When Sn on V's site in ilmenite-type CuVO3 (space group R-3) is calculated with the study of a defect (r2SCAN, against HSE06's band edges), the ΔEf of the defect at midgap under optimal growth conditions for its formation is 1.63 eV.
When Lu on Ge's site in diamond-cubic Ge (space group Fd-3m) is calculated with the study of a defect (r2SCAN, against HSE06's band edges), the ΔEf of the defect at midgap under optimal growth conditions for its formation is 3.03 eV.
We ran the study of a defect (r2SCAN, against HSE06's band edges, with one trapped carrier's self-interaction removed) on an interstitial aluminum atom in O8 Ti3 Zn2 (space group P63mc) and found that its ΔEf of the defect at midgap under optimal growth conditions for its formation is -2.40 eV and its energy to form the interstitial from its elemental reservoir at a mid-gap Fermi level is -5.95 eV.
When an interstitial hydrogen atom in A-type Dy2O3 is calculated with the study of a defect (r2SCAN, against HSE06's band edges), the ΔEf of the defect at midgap under optimal growth conditions for its formation is 1.57 eV.
We ran the study of a defect (r2SCAN, against HSE06's band edges) on an interstitial silver atom in Ba3 O9 Sc4 (space group R-3m) and found that its ΔEf of the defect at midgap under optimal growth conditions for its formation is 4.60 eV.
When interstitial Ag in PdP4F12 (space group I-43m) is calculated with the study of a defect (r2SCAN+rVV10, against HSE06's band edges), the ΔEf of the defect at midgap under optimal growth conditions for its formation is 3.01 eV and the energy to form the interstitial from its elemental reservoir at a mid-gap Fermi level is 3.01 eV.
When a zinc-for-silver substitution in Ag2 Ge1 Hg1 S3 Se1 (space group Cm) is calculated with the study of a defect (r2SCAN, against HSE06's band edges), the ΔEf of the defect at midgap under optimal growth conditions for its formation is 0.18 eV.
When As on N's site in MgB9N (space group R-3m) is calculated with the study of a defect (r2SCAN, against HSE06's band edges), the ΔEf of the defect at midgap under optimal growth conditions for its formation is 2.88 eV and the defect formation energy at mid-gap on the lowest-energy site under the most favorable growth conditions is 2.88 eV.
When a carbon-for-selenium substitution in monoclinic Ga2Se3 is calculated with the study of a defect (r2SCAN, against HSE06's band edges), the ΔEf of the defect at midgap under optimal growth conditions for its formation is 3.02 eV and the defect formation energy at mid-gap on the lowest-energy site under the most favorable growth conditions is 3.02 eV.
When interstitial P in K2Zn2O3 (space group P21/c) is calculated with the study of a defect (r2SCAN, against HSE06's band edges), the ΔEf of the defect at midgap under optimal growth conditions for its formation is 5.91 eV.
We ran the study of a defect (r2SCAN, against HSE06's band edges) on a rhodium-for-zirconium substitution in ordered Hf0.5Zr0.5O2 (space group P21/c) and found that its ΔEf of the defect at midgap under optimal growth conditions for its formation is 0.23 eV.
We ran the study of a defect (r2SCAN, against HSE06's band edges) on an interstitial nickel atom in Ga5 La3 O12 (space group Ia-3d) and found that its ΔEf of the defect at midgap under optimal growth conditions for its formation is 2.28 eV and its energy to form the interstitial from its elemental reservoir at a mid-gap Fermi level is 2.28 eV.
When an oxygen vacancy in antifluorite Rb2O is calculated with the study of a defect (r2SCAN, against HSE06's band edges), the ΔEf of the defect at midgap under optimal growth conditions for its formation is 0.88 eV.
When a magnesium-for-silver substitution in Ag1 Ca2 O6 Ta1 (space group P21/m) is calculated with the study of a defect (r2SCAN, against HSE06's band edges), the ΔEf of the defect at midgap under optimal growth conditions for its formation is 1.25 eV.
We ran the study of a defect (r2SCAN, against HSE06's band edges) on Ca on Bi's site in Bi2O2(SO4) (space group C2/c) and found that its ΔEf of the defect at midgap under optimal growth conditions for its formation is 0.19 eV.
When interstitial C in Ca4GeN4 (space group P21/c) is calculated with the study of a defect (r2SCAN, against HSE06's band edges), the ΔEf of the defect at midgap under optimal growth conditions for its formation is 2.19 eV and the energy to form the interstitial from its elemental reservoir at a mid-gap Fermi level is 1.20 eV.
When an interstitial chlorine atom in Bi6 Ca4 O13 (space group Amm2) is calculated with the study of a defect (r2SCAN, against HSE06's band edges), the ΔEf of the defect at midgap under optimal growth conditions for its formation is 2.44 eV and the energy to form the interstitial from its elemental reservoir at a mid-gap Fermi level is 0.49 eV.
When a nitrogen-for-oxygen substitution in Ca2 Ga2 O5 (space group Ima2) is calculated with the study of a defect (r2SCAN, against HSE06's band edges), the ΔEf of the defect at midgap under optimal growth conditions for its formation is 2.38 eV.
We ran the study of a defect (r2SCAN, against HSE06's band edges, with one trapped carrier's self-interaction removed) on a germanium-on-zinc antisite defect in ordered ZnGe0.5Si0.5P2 (space group I-4) and found that its ΔEf of the defect at midgap under optimal growth conditions for its formation is 0.98 eV and its defect formation energy at mid-gap on the lowest-energy site under the most favorable growth conditions is 0.93 eV.
When interstitial Ag in HfTiO4 (space group P-1) is calculated with the study of a defect (r2SCAN, against HSE06's band edges), the ΔEf of the defect at midgap under optimal growth conditions for its formation is 4.05 eV and the energy to form the interstitial from its elemental reservoir at a mid-gap Fermi level is 4.05 eV.
When interstitial Li in Sr9Sn3O2 (space group P-3m1) is calculated with the study of a defect (r2SCAN, against HSE06's band edges), the ΔEf of the defect at midgap under optimal growth conditions for its formation is 1.07 eV and the energy to form the interstitial from its elemental reservoir at a mid-gap Fermi level is 1.06 eV.
We ran the study of a defect (r2SCAN, against HSE06's band edges, with one trapped carrier's self-interaction removed) on a silver-for-magnesium substitution in zincblende MgS and found that its ΔEf of the defect at midgap under optimal growth conditions for its formation is 0.51 eV.
We ran the study of a defect (r2SCAN+rVV10, against HSE06's band edges, with one trapped carrier's self-interaction removed) on interstitial Zn in W2NCl9 (space group P21/c) and found that its ΔEf of the defect at midgap under optimal growth conditions for its formation is -0.34 eV and its energy to form the interstitial from its elemental reservoir at a mid-gap Fermi level is -2.72 eV.
We ran the study of a defect (r2SCAN, against HSE06's band edges) on Ag on Sn's site in TiSn7O16 (space group Immm) and found that its ΔEf of the defect at midgap under optimal growth conditions for its formation is 3.52 eV.